| crystal | symmetry | system | functional | remark | result |
|---|---|---|---|---|---|
| monoclinic ReMoS3Se | No. 6 | 2D slab, number of layers: 1 | LDA | - | density of states within about 0.2 eV of the Fermi energy 0.561 states/eV per atom |
| orthorhombic RbCsO2 (100) surface | No. 44 | film thickness 4.2 Å | PBEsol | - | electron affinity (EA) 0.90 eV |
| orthorhombic NiCoGeSi | No. 26 | - | revPBE | doubtful: it includes the strain energy of another functional's geometry | ΔH_f -0.27 eV/atom |
| Hf2Au | - | (110) film, about 9 Å thick | PBEsol | - | E_vac − E_F 3.96 eV |
| hexagonal Pt2Si (diplatinum silicide) | No. 189 | (10-10) surface, film thickness 5.6 Å | PET-OMAD-S (machine-learned potential) | - | E_surf 1.83 J/m^2 |
| cubic titanium carbide | - | V_C (q = 0) defect, 32-atom supercell | r2SCAN+rVV10 | - | density of states within about 0.4 eV of the Fermi energy 0.204 states/eV per atom |
| Pt2STe | P21/m | - | PET-OMAD-S (machine-learned potential) | - | V/N 20.2 Å³ per atom |
| monoclinic Sn3TaSe8 | No. 12 | 2D slab, 2L | LDA | doubtful | density of states within about 0.2 eV of the Fermi energy 0.242 states/eV per atom |
| hexagonal ReSTe | No. 186 | 2D slab, 2L | LDA (VWN) | - | density of states within about 0.2 eV of the Fermi energy 0.794 states/eV per atom |
| tetragonal In4P2AsSb | No. 115 | V_In (q = 0) defect (next to 2 P and 2 Sb), 32-atom supercell at -0.75% (001) epitaxial strain | PBEsol | - | calculated HOMO-LUMO energy gap ΔE_HL 0.000 eV |
| tetragonal Rh2NdSi2 (100) surface | No. 139 | film thickness 8.1 Å | optB88-vdW | doubtful | density of states within about 0.2 eV of the Fermi energy 0.622 states/eV per atom |
| CaC2-type lanthanum dicarbide (110) surface | - | film thickness 5.5 Å | r2SCAN | doubtful: it includes the strain energy of another functional's geometry | E_surf 0.64 J/m^2 |
| orthorhombic ScMgGe2 (010) surface | No. 38 | film thickness 6.1 Å | PBEsol | - | E_surf 1.23 J/m^2 |
| tetragonal rutile vanadium dioxide (001) surface | - | film thickness 5.6 Å | SevenNet-0 (machine-learned potential) | - | E_surf 0.97 J/m^2 |
| orthorhombic InScN2 | No. 59 | - | PBE | - | hole effective mass (harmonic mean over directions) 0.581 m_0 |
| GaCsS2-mC16 (100) surface | - | film thickness 10.7 Å | PBE | - | electron affinity (EA) 2.48 eV |
| AlB2-type YB2 | P6/mmm | - | r2SCAN | - | density of states within about 0.4 eV of the Fermi energy 0.293 states/eV per atom |
| Sr2PdZnSi6 | Cm | - | PET-OMat-S (machine-learned potential) | - | lowest zone-center optical phonon frequency (negative if imaginary) 80.56 cm^-1 |
| SiO2 (silica) | - | slab cut parallel to the (0001) plane, ca. 13 Å thick | r2SCAN+rVV10 | - | ionization potential 8.73 eV |
| orthorhombic ZnHgMg2O4 | No. 47 | Sb_Mg defect (site 1 of 2), biaxial ε_∥ = +1% on (100), 12.5% Sb | PBEsol | - | lattice parameter a 4.553 Å; lattice parameter b 4.504 Å; lattice parameter c 4.522 Å; doped-site bond distance d_avg, averaged over the 6 nearest neighbours 2.368 Å; relative change in volume per atom 2.965 % |
| MgTiN2 | Pnma | V substituting for Ti, 12.5% V | r2SCAN | - | lattice parameter a 6.053 Å; lattice parameter b 4.257 Å; lattice parameter c 7.066 Å; doped-site bond distance d_avg, averaged over the 5 nearest neighbours 1.999 Å; relative change in volume per atom -0.512 % |
| orthorhombic SnCuAg2 (100) surface | No. 31 | film thickness 7.1 Å | r2SCAN | - | E_vac − E_F 4.49 eV |
| tetragonal BiY2O2 | No. 139 | S_O defect, dopant: S, 10% | r2SCAN+SOC | - | density of states within about 0.4 eV of the Fermi energy 0.145 states/eV per atom |
| cubic ScNaCs2F6 (110) surface | No. 225 | film thickness 12.1 Å | LDA | - | calculated smallest direct gap 6.099 eV |